{"formula": "Ga3Co", "sg": "P42/mnm, no. 136", "case": "dilute Ir solute", "xc": "DFT-r2SCAN", "remark": "it replaces Co; with a chemical potential of -0.75 eV for the replaced atom", "solution energy relative to the elemental solute [eV]": -1.46}
{"formula": "PdCs2Sb2", "sg": "Cmcm, no. 63", "case": "(110) slab, top layer Cs, then Sb and Cs, from the bulk band edges", "xc": "DFT-HSE06", "electron affinity [eV]": 1.54}
{"formula": "Sc4SbS3", "sg": "P63/mmc, no. 194", "xc": "DFT-r2SCAN", "calculated E_gap [eV]": 0.00}
{"formula": "monoclinic YO2H", "case": "(100) slab, top layer H, then 2 O", "xc": "DFT-r2SCAN", "vertical relaxation of surface hydrogen (negative towards the centre of the slab) [Å]": -0.04}
{"formula": "RhBe", "sg": "Pm-3m", "case": "(100) surface, ending in Be over Rh", "xc": "DFT-r2SCAN", "vacuum work function [eV]": 4.09}
{"formula": "monoclinic ZrO2", "case": "pair made of Nb incorporated on the Zr sublattice and Y incorporated on the Zr sublattice", "xc": "DFT-HSE06", "remark": "shallow levels aren't counted", "highest thermodynamically stable charge state [e]": 1, "q_min (most negative stable charge) [e]": -2}
{"formula": "Nb3NiS6", "sg": "P6322, no. 182", "case": "(0001) slab, top layer Ni, then 3 S and, on the other side, top layer 3 S, then 3 Nb", "xc": "DFT-r2SCAN", "surface energy γ̄ (mean of top and bottom surfaces) [J m-2]": 0.59, "azimuthally averaged mean surface stress (tensile > 0) [N/m]": -0.2}
{"formula": "ScYO3", "sg": "Ibca, no. 73", "xc": "DFT-r2SCAN", "formation energy [eV/atom]": -3.83}
{"formula": "BiMgSr2Sb", "sg": "Cmc21, no. 36", "case": "C incorporated on the Bi sublattice, in the growth regime where the defect forms most readily", "xc": "r2SCAN+rVV10 with HSE06 band edges", "remark": "further charges may be stable", "midgap formation energy [eV]": 2.54}
{"formula": "SrCr2P4O14", "sg": "P-1, no. 2", "case": "(001) slab, top layer half a plane of SrCr, then O", "xc": "r2SCAN+U", "atom-projected moment m of the Cr atoms closest to the surface [μB]": 2.30}
{"formula": "NiSrGe", "sg": "Pnma, no. 62", "case": "neutral Ge vacancy, Ge-rich regime", "xc": "DFT-r2SCAN", "formation energy before geometry optimization [eV]": 2.88, "change in total magnetization [μB]": 0.0}
{"formula": "InRb6P3S14", "sg": "C2/c, no. 15", "case": "P vacancy, 4e site (0, 0.94, 0.25)", "xc": "r2SCAN+rVV10 with HSE06 band edges", "remark": "further charges may be stable", "N_unpaired (q = +1)": 0.00, "N_unpaired (q = 0)": 1, "N_unpaired (q = -1)": 0.00}